Within RPBE//rev-vdW-DF2, MoOCl₄* dissociation to MoOCl₃* + Cl* over Si-precovered, Si-terminated tetragonal MoSi₂(112) (16.9 adatoms/nm²) (slab cell with a surface area of 1.24 nm²) (remark: the surface itself rearranges; the layer rearranges into a lower form than its reference; the layer has a lower arrangement that the search missed; the saddle has no imaginary mode on a rigid slab; counts from the reactant's rearranged layer; the saddle is mainly another motion than the bond's breaking) is found to have an activation barrier from the adsorbed reactant of 0.15 eV.

the gas-phase reaction Te(OEt)2 → Te(OH)(OEt) + C2H4 was studied in r2SCAN-D4//PBE0-D3(BJ) (remark: not checked against measurements), where its reaction enthalpy at 298 K equals 69.5 kJ/mol.

Ag on Cd's site in wurtzite CdS (P63mc) was studied in r2SCAN+rVV10, where its unpaired electrons (charge 0) equals 1 and its unpaired electrons (charge -1) equals 0.0.

the reaction of the H₂PO₄⁻ anion with Hf(OH)₃–OHf(OH)₃ (model compound for HfO₂) that cleaves the Hf–O linkage in water (3 extra explicit H2O, [etchant] = 1 M, incoming ligand coordinates to the metal first) was studied in LC-ωPBE-D3(BJ)/SMD//B3LYP-D4 (remark: this method missed its lab check; includes the metal's uptake of water; the metal may hold too few waters; forms with a further bridge, which can be much lower, were left out), where its Gibbs energy of the reactant complex relative to the separated reactants (25 °C) equals -59.5 kJ/mol, its Gibbs energy of the first intermediate relative to the separated reactants (with the bond whole and a new group other than water on the metal, 25 °C) equals -79.0 kJ/mol, its Gibbs energy of the second intermediate relative to the separated reactants (with the bond whole and a new group other than water on the metal, 25 °C) equals -129.7 kJ/mol, its Gibbs energy of the third transition state relative to the separated reactants (2 H transfers, 25 °C) equals -79.8 kJ/mol, its Gibbs energy of the third intermediate relative to the separated reactants (with the bond whole and a new group other than water on the metal, 25 °C) equals -116.0 kJ/mol and its Gibbs energy of the fourth transition state relative to the separated reactants (Hf-O breaks, 25 °C) equals -58.9 kJ/mol.

Within r2SCAN ΔSCF on r2SCAN+rVV10 geometries, a C atom (bonded to 2 H, O and C; C-O 1.41 Å, C-C 1.51 Å; one of 3 alike) of intact adsorbed Si(OEt)4 on bare a-InGaZnO₄ (adsorbate coverage of 0.86 per nm²) (remark: its lab check passed, but had no case like this; one small patch, and a learned potential made the glass; at best metastable, as a reacted form is lower) is found to have a core-level C 1s binding energy (from the vacuum level of the adsorbate-free surface, calibrated to one measured line) of 291.96 eV.

an N vacancy near the interface of Al2O3 on GaN(0001) (0.9 Å into the GaN from interface 2, the N face, (000-1), of GaN against Al2O3, total charge +2, reaction: H in the N vacancy → the vacancy + H on a nearby anion) was studied in HISS (remark: one path at one site in one model; the products have a lower arrangement; not checked against measurements), where its reverse barrier equals 0.46 eV and its reaction energy (final less initial state) equals 1.71 eV.

Within r2SCAN on r2SCAN+rVV10 geometries, the reaction Si-C + H2 → Si-H + H-C of one molecule with one Si-C bond in organosilicate glass (SiCOH) with 25% of its bridges as Si-CH₂-Si (Si₃₂C₁₆O₄₈H₃₂ model) (single site chosen for a low-energy transition state: bond length 1.86 Å, Si under attack with 1 O and 3 C neighbors, departing C with 2 H and 2 Si neighbors and angles to the bond of 99°, 107° and 132°) (remark: the same calculation in r2SCAN+rVV10 missed its lab check on reaction energies; the glass is a bond-switching model) is found to have a reaction energy (from the free gas and the empty glass, negative if favourable) of 0.46 eV.

A N self-interstitial adjacent to a substitutional Si impurity at the Ga site in hexagonal gallium nitride (charge 0, Cs symmetry, local vibrational mode: the 5th highest of 11) was studied in r2SCAN (remark: may lie within the host's longitudinal optical band), where its harmonic wavenumber equals 769 cm-1, its harmonic wavenumber (¹⁵N in place of ¹⁴N at the defect's N) equals 769 cm-1, its harmonic wavenumber (³⁰Si in place of ²⁸Si at the defect's Si) equals 767 cm-1 and its harmonic wavenumber (¹⁵N in place of ¹⁴N at an N 1.79 Å from the defect's Si) equals 764 cm-1.

a single Cu adatom on Cu(111) with Mo in a quarter of its top layer was studied in transition-state theory on RPBE with PBEsol's prefactor (remark: not checked against measurements; the added element's arrangement is assumed), where its rate per path of hopping in the easiest direction (25 °C) equals 1.5e+10 s⁻¹ and its rate per path of hopping in the easiest direction (100 °C) equals 4.2e+10 s⁻¹.

Tetrakis(dimethylamido)hafnium adsorbed on a full inhibitor layer of (dimethylamino)trimethylsilane (bound by SiMe3(NMe2) → SiC5H14N* + ½ H2; 2.0 per nm²), less one molecule per cell, on clean tungsten (110) surface (in-plane cell area 1.48 nm²) was studied in transition-state theory on rev-vdW-DF2//r2SCAN+rVV10 (remark: not checked against measurements; with estimated vibrations), where its Arrhenius activation energy of molecular desorption (250 °C) equals 1.86 eV, its log10 of the rate constant of molecular desorption in s⁻¹ (150 °C) equals 1.6, its log10 of the rate constant of molecular desorption in s⁻¹ (250 °C) equals 5.8 and its log10 of the rate constant of molecular desorption in s⁻¹ (350 °C) equals 8.7.

the gas-phase electron-impact dissociative ionization e + NbO(OH)₂ → Nb(OH)₂⁺ + O + 2e was studied in B2GP-PLYP-D3(BJ)//ωB97X-D3(BJ) (remark: not checked against measurements), where its thermochemical threshold energy at 0 K equals 14.46 eV.

Within PBEsol ΔSCF on r2SCAN+rVV10 geometries, an S atom (in CH3S; bonded to C, and to Si of the surface) of reacted MeSH (split into CH3S (on Si) and H (on Si)) on bare (100)-oriented silicon surface with asymmetric dimers in a primitive (2×2) pattern (adsorbate coverage of 0.85 per nm²) (remark: not checked against measurements; other products may be lower) is found to have a core-level S 2p3/2 binding-energy shift (relative to S bonded to H and C in gaseous MeSH) of -2.24 eV.